DFT-r2SCAN gives Rb2CaCl2I2 (I4/mmm) (+1% isotropic strain within the (001) plane) (remark: without LO-TO splitting) a highest optical phonon frequency at Γ of 258 cm-1.

TM predicts that Cs3ClI2 (P-3m1) has a hole eff. mass (directional harmonic avg.) of 1.695 m_e.

DFT (LDA) gives Cs2YLuS4 (P-3m1) a calculated bandgap energy of 1.8 eV.

DFT-PBEsol predicts that Zr4CN (Cmmm) (-1% isotropic strain within the (010) plane) (remark: without LO-TO splitting) has a highest optical phonon frequency at Γ of 602 cm-1.

PET-OMat-S (machine-learned potential) gives CoV (Pm-3m) (remark: without LO-TO splitting) a highest optical phonon frequency at Γ of 220 cm-1.

DFT-r2SCAN gives PbSn4O9 (C2) an average volume per atom of 16 Å³ per atom.

BEEF-vdW predicts that Mg4Bi (P-3m1) has a formation energy from the elements of 0.0 eV atom⁻¹.

DFT-PBEsol predicts that CoMn7 (Fm-3m) has a formation energy from the elements of 0.0 eV atom⁻¹.